With PBEsol, we obtain for CsTl₂InCl₆ (cesium thallium indium chloride) (No. 146) a static dielectric constant of 9.
With PBEsol, we obtain for Li₂YO₆I (No. 148) (at a pressure of 12 GPa) a static dielectric constant of 12.
Calculations on zinc monoselenide (ZnSe) (No. 136) with r²SCAN yield a static dielectric constant of 9. When ZnSe (F-43m) is measured, the static permittivity is 9.2 (300 K).
Calculations on Mg2CdHgS2Se2 (Pmm2) (+3% biaxial strain in the (010) plane, other dimensions held) with r²SCAN yield a static dielectric constant of 11.
Calculations on AgGaGeO₄ (No. 82) with PBEsol yield a static dielectric constant of 8.
With PBEsol, we obtain for ScPdP (scandium palladium phosphide) (No. 216) (remark: doubtful) a static dielectric constant of 19.
With PBEsol, we obtain for RbKS (F-43m) a static dielectric constant of 6.
With PBEsol, we obtain for Ca4Cl5F3 (Pm) a static dielectric constant of 14.
Calculations on Be₂STe (No. 122) with r²SCAN yield a static dielectric constant of 8.
Calculations on dirubidium selenide (Rb₂Se) (No. 43) with r²SCAN yield a static dielectric constant of 7.
With PBEsol, we obtain for wurtzite cadmium monosulfide (No. 186) (+2% axial strain in the [0001] direction) (remark: doubtful) a static dielectric constant of 10. When unstrained CdS (P63mc) is measured, the static permittivity is 9.53 (compressional-mode transducer orientation).
With PBEsol, we obtain for NaIn₂I₃ (sodium indium iodide) (No. 71) ((010) biaxial strain, ε∥ = -4.5%, ε⊥ = 0) a static dielectric constant of 16.